Simulation summary

## Rb2PtI2Cl4 [I4/mmm]
r2SCAN+rVV10 results
mean atoms-in-molecules (AIM) basin volume for Rb: 28.7 Å3
mean atoms-in-molecules (AIM) basin volume for Pt: 15.6 Å3
mean atoms-in-molecules (AIM) basin volume for I: 41.9 Å3
mean atoms-in-molecules (AIM) basin volume for Cl: 29.8 Å3

## Zn3Ag2Zr [P4/mmm]
DFT-r2SCAN results
unscreened intraband plasma energy: 5.67 eV
smallest eigenvalue of the unscreened plasma frequency tensor: 4.40 eV
lowest volume plasmon energy E_p: 12.94 eV
−ε_1/ε_2 at 633 nm: 1.1
percentage of solar radiation absorbed by an opaque slab: 31 %
T_lum (film thickness 10 nm): 39 %

## CuFeYGe2 [I-4m2]
DFT-r2SCAN results
computed bandgap energy: 0.00 eV

## Cu3Bi4BaO12 [Im-3]
r2SCAN+U results
NN Cu–O separation: 1.97 Å
NN Bi–O separation: 2.23 Å
NN Ba–O separation: 2.92 Å

## BiAlAu6Ba2 [R-3m]
DFT-r2SCAN results
mean atoms-in-molecules (AIM) basin volume for Ba: 28.5 Å3
mean atoms-in-molecules (AIM) basin volume for Au: 27.4 Å3
mean atoms-in-molecules (AIM) basin volume for Al: 5.9 Å3
mean atoms-in-molecules (AIM) basin volume for Bi: 31.2 Å3

## SrAgHF6 [P-1]
r2SCAN shifted to the HSE06 gap results
lowest photon energy with direct absorption coefficient α_dir ≥ 1 μm⁻¹: 4.05 eV
computed onset–gap separation (E_onset − E_gap): 0.11 eV
lowest photon energy with direct absorption coefficient α_dir ≥ 10 μm⁻¹: 4.87 eV
α at 589 nm (direct transitions only): 0.00 per μm
photovoltaic efficiency limit of a 0.5 μm film from direct optical transitions: 0.0 %

## ordered Cs0.5K1.5NaBi [P3m1]
r2SCAN+rVV10 shifted to the HSE06 gap results
computed onset–gap separation (E_onset − E_gap): 0.22 eV
lowest photon energy with direct absorption coefficient α_dir ≥ 10 μm⁻¹: 1.78 eV
α at 589 nm (direct transitions only): 34 per μm
photovoltaic efficiency limit of a 0.5 μm film from direct optical transitions: 10.5 %

## C17H15BrOS [P21]
DFT-HSE06 results
computed smallest direct gap: 3.40 eV
computed band gap with SOC: 3.32 eV

## TlWP2O8 [P-1]
r2SCAN+U shifted to the HSE06 gap results
long-wavelength refractive index: 1.94
ε_inf: 3.76
refractive index at a wavelength of 589 nm: 1.95
long-wavelength birefringence: 0.047
birefringence at 589 nm: 0.228
lowest photon energy with direct absorption coefficient α_dir ≥ 1 μm⁻¹: 1.82 eV

## CuNiZrHf [Amm2]
DFT-r2SCAN results
zz component of the Cu electric-field-gradient tensor in its principal axis system: 5.08 ×10²¹ V/m²
copper electric field gradient (EFG) asymmetry parameter: 0.04
Cu quadrupolar coupling magnitude: 27.0 MHz
max. NQR freq. (Cu): 13.5 MHz

## Gd2Si2O7 [P21/c]
DFT-r2SCAN results
shear modulus: 53.7 GPa
elastic modulus: 139 GPa
ν: 0.29
density: 6.14 g/cm^3
bulk modulus under hydrostatic loading: 109 GPa
universal anisotropy: 1.5
measured: Gd2Si2O7 (phase not stated): density = 5.34 g/cm³

## SnCuBa [C2/m]
DFT-r2SCAN results
V/N: 29.9 Å3/atom